Calculated properties

At the harmonic transition-state theory on rev-vdW-DF2 level, the reaction Ru(cymene)(chd)* + O* → Ru(cyclo[C(CH(CH3)2)CHCHC(CH2)CHCH])(chd)* + OH* on Ru(0001) (chd: 1,3-cyclohexadiene, cymene: p-cymene) (remark: this method missed its lab check on barriers) shows a log10(kf/s⁻¹) at 200 °C, per site at unit coverages of -0.4, a log10(kf/s⁻¹) at 300 °C, per site at unit coverages of 2.0, a log10(kf/s⁻¹) at 400 °C, per site at unit coverages of 3.6 and a log10(k_rev/s⁻¹) at 300 °C, per site at unit coverages of -16.7.